DFT results

According to r2SCAN+D4, Mg₂CdZn₃Te₆ (No. 156) ((0001) in-plane biaxial strain of +2.4%) has a strain energy per atom of 8.923 meV/atom and a ⟨σ_∥⟩ (tension positive) of 1.868 GPa.